Relaxed structures from a DFT study of the gas-phase protolysis HfI4 + (CH3)2NNH2 → Hf(CH3N(CH3)NH)I3 + HI

They can include metastable forms and fragments. Learned potentials proposed many of the starting structures.

A free molecule (2 C, 7 H, 1 Hf, 3 I and 2 N atoms, singlet), relaxed in ωB97X-D3(BJ):
15
pbc="F F F"
Hf 0.671 1.404 -1.197
C 0.576 -1.524 0.392
H -0.162 -2.344 0.446
H 1.161 -1.498 1.322
H 1.254 -1.696 -0.452
N -0.108 -0.237 0.213
C -1.048 0.031 1.309
H -0.494 0.088 2.257
H -1.551 0.989 1.132
H -1.8 -0.775 1.372
N -0.67 -0.063 -1.077
H -1.419 -0.692 -1.333
I 3.236 0.595 -1.198
I 0.11 2.262 -3.67
I 0.245 3.46 0.483

The reactants' complex (2 C, 8 H, 1 Hf, 4 I and 2 N atoms, singlet), relaxed in ωB97X-D3(BJ):
17
pbc="F F F"
Hf 0.645 1.221 -1.339
I 1.142 -0.902 -3.01
I 2.76 1.493 0.301
I -1.255 3.043 -0.552
I 1.498 2.928 -3.238
C -0.621 0.197 1.64
H -1.104 1.173 1.517
H 0.242 0.32 2.307
H -1.328 -0.534 2.07
N -0.108 -0.281 0.347
C 0.484 -1.618 0.511
H 0.829 -1.998 -0.456
H 1.355 -1.507 1.17
H -0.246 -2.31 0.965
N -1.099 -0.229 -0.707
H -1.983 0.136 -0.368
H -1.212 -1.131 -1.157

An intermediate (2 C, 8 H, 1 Hf, 4 I and 2 N atoms, singlet), relaxed in ωB97X-D3(BJ):
17
pbc="F F F"
Hf -1.043 -1.456 0.74
I -2.022 -1.199 3.195
I -2.148 1.797 -2.566
I 0.98 -3.205 0.919
I -2.736 -2.309 -1.07
C 0.877 0.114 -1.347
H 0.095 -0.236 -2.033
H 1.746 -0.557 -1.379
H 1.151 1.139 -1.639
N 0.366 0.089 0.038
C 1.323 0.59 1.032
H 1.55 1.653 0.842
H 0.905 0.474 2.044
H 2.238 -0.012 0.961
N -0.949 0.657 0.2
H -1.382 1.007 -0.765
H -0.949 1.455 0.829
